DFT results

When MnFe3F8 (#65) is calculated with PBEsol (remark: not the ground state), the lattice parameter a is 6.678 Å, the b-axis length is 6.705 Å and the unit-cell edge length c is 6.632 Å.